Computed values

[r2SCAN] ThAu2Al2 (P4/nmm): density of states within about 0.4 eV of the Fermi energy = 0.377 states/eV per atom
[PBEsol] β-gallia, v_Ga× (6-fold site), calculated in a cell of 30 atoms: net spin magnetization integrated over the cell = 3 μ_B, largest local spin magnetic moment μ_spin = 0.487 μ_B
[PBEsol] Au6CdZrSe3S3 (R3, No. 146): theoretical density = 8.853 g cm⁻³, average nearest-neighbour interatomic distance = 2.437 Å, cell parameter a = 7.653 Å, lattice parameter c = 19.06 Å, average distance d_avg from Se to the 3 nearest atoms = 2.543 Å, average distance d_avg from S to the 3 nearest atoms = 2.464 Å
[PBEsol] ordered Mg0.375Cd0.25Zn0.375S (Cmm2, No. 35): harmonic mean of the directional hole effective masses = 0.493 mₑ
[LAK] Ge2SeS, sheet (remark: doubtful: it includes the strain energy of another functional's geometry): E_form = -0.11 eV per atom
[PBE] rock-salt lead monoselenide, (001) slab, d_slab = 15.3 Å: ionization potential = 4.34 eV
[PW91] Sc2InN3 (P-3m1, No. 164), F_i×, calculated in a cell of 24 atoms: calculated largest E_g near the Fermi energy = 1.107 eV, calculated ε(lowest unoccupied) − ε(highest occupied) = 0.000 eV
[LDA] Sc2AlN3 (P-3m1, No. 164), (10-10) slab, d_slab = 10.8 Å: EA = 3.17 eV
[r2SCAN] WC-type molybdenum mononitride, (11-20) slab, d_slab = 7.2 Å: density of states within about 0.2 eV of the Fermi energy = 0.607 states/eV per atom
[HSE06] wurtzite AlAs (P63mc), (11-20) surface, 8.0 Å film: EA = 3.63 eV; vs expt.: AlAs (zincblende, F-43m): electron affinity = 3.5 eV (298 K)
[PBE] molybdomenite (lead(II) selenite), (001) slab, d_slab = 12.8 Å: average nearest-neighbour interatomic distance = 1.885 Å, film thickness t from the outermost nuclear positions = 11.11 Å, min. internuclear distance = 1.680 Å
[PBEsol] RbCd4As3 (R-3m, No. 166), (11-20) slab, d_slab = 8.9 Å: ionization potential = 4.11 eV
[PET-MAD-S 1.6+D3(BJ) (machine-learned potential)] ordered In0.8Al0.2P0.6Sb0.4 (R3m, No. 160): minimum optical phonon frequency ω_min at the Γ point (imaginary modes negative) = 31.23 cm-1
[rev-vdW-DF2] ordered Sn0.5Ge0.5S2 (I41/a, No. 88), nanosheet, thickness 1 layer: cleavage energy E_cl = 0.36 J/m²
[WC] GeSiN2O (P21, No. 4), (001) slab, d_slab = 14.4 Å: EA = 3.63 eV
[PBEsol] Ga3Al3Sb5P (Cm): electron band mass = 0.20 mₑ
[r2SCAN] CaCd3 (Pm-3m, No. 221), Ca_i×, 32-atom host supercell, Cd-rich regime (remark: doubtful): ΔE_f = -0.74 eV
[PBE+D3(BJ)] β-zirconium chloronitride, Cl_i×, calculated in a cell of 24 atoms: largest displacement of a host atom = 0.518 Å
[GFN1-xTB (tight binding)] platinum(IV) selenide, Sb_Se in a sheet, 7.14% Sb substitution: density of states within about 0.4 eV of the Fermi energy = 0.255 states/eV per atom
[PBE] B1 magnesium selenide: calculated energy gap = 1.80 eV; vs expt.: MgSe (zinc blende, F-43m): band gap = 4.05 eV (300 K)
[PBEsol] CdI2-type hafnium(IV) sulfide, nanosheet, 2-layer: ionization potential = 6.31 eV
[revPBE] lithium calcium orthosilicate (I-42m, No. 121): calculated energy gap = 5.64 eV
[LDA] AlCu (P-6m2), (11-20) surface, 8.4 Å film: WF = 4.14 eV
[PBEsol] Sc2In (P63/mmc, No. 194), (11-20) slab, d_slab = 5.0 Å: calculated energy gap = 0.00 eV
[PBEsol] ordered Cd0.5Zn0.5S0.5Se0.5 (P3m1, No. 156), P_Se (next to 3 Cd and 1 Zn), substitution level 1/8 (remark: doubtful: the moment doesn't fit the electron count, so bands are partly filled on this k-mesh): net spin magnetization integrated over the cell = 0.556 μ_B, largest local spin magnetic moment μ_spin = 0.224 μ_B
[HSE06] Ta2NbVO10 (Pm, No. 6): calculated energy gap = 2.95 eV
[PBEsol+D3(BJ)] ordered Cd0.75Zn0.25Se (Cm, No. 8), (010) slab, d_slab = 8.4 Å: EA = 3.97 eV
[LDA] SnSi2CGe2 (Imm2), (100) surface, 7.5 Å film: γ_surf = 1.32 J/m²
[PBEsol] cobalt disilicide, (111)-cut slab, ~12 Å thick, outermost Si replaced by W: density of states within about 0.2 eV of the Fermi energy = 0.513 states/eV per atom, electron spin polarization in an energy window around E_F = 29.10 %, largest local spin magnetic moment μ_spin = 0.186 μ_B
[PBEsol] TaCo2Al (P4/mmm), (110) surface, 7.9 Å film: calculated energy gap = 0.00 eV
[PBE] pyrite-type PtBi2 (Pa-3), (001) surface, 3.4 Å film: γ_surf = 0.57 J/m²
[PET-OMAD-S (machine-learned potential)] PbGeSSe (Pmn21, No. 31): E_form = -0.38 eV per atom